- BaF2 in Fm-3m, decohesion between adjacent (100) planes, fluorite-type structure: r²SCAN (remark: this method missed its lab check; leaves out plastic flow and lattice trapping) Griffith mode-I fracture toughness 0.32 MPa m^0.5
- aqueous conversion of [Sc(HSO4)(H2O)6]²⁺ (capped octahedral, singlet, ligand bound by 1 sulfuryl O, protonated at sulfuryl O) to [Sc(HSO4)(H2O)7]²⁺ (dodecahedral, singlet, ligand bound by 1 sulfuryl O, protonated at sulfuryl O), balanced by liquid water; ligand, in any protonation state: sulfate: ωB97M-V/SMD//B3LYP-D4 with no outer waters (remark: not checked against measurements) standard Gibbs energy change at 25 °C 3.5 kJ/mol
- ZrN(100) + 28.6 F/nm² (adsorbed on the bare surface), 0.84 nm² cell: r2SCAN+rVV10 (remark: a rebuilt layer, which a real surface needn't reach; its electronic state is in doubt; the slab may be too thin) number of broken back bonds in the cell 28
- AlN in P63mc, cleavage on the (0001) plane, wurtzite structure, cut between atomic planes 1.90 Å apart, with Al outermost on one side and N on the other: r²SCAN (remark: on a k-mesh that may miss the band edges) calculated band gap (at a rigid opening of 0.15 Å) 4.81 eV, calculated band gap (at a rigid opening of 0.3 Å) 4.26 eV, calculated band gap (at a rigid opening of 0.45 Å) 3.63 eV, calculated band gap (at a rigid opening of 0.6 Å) 2.98 eV, calculated band gap (at a rigid opening of 0.8 Å) 2.17 eV, calculated band gap (at a rigid opening of 1.05 Å) 1.31 eV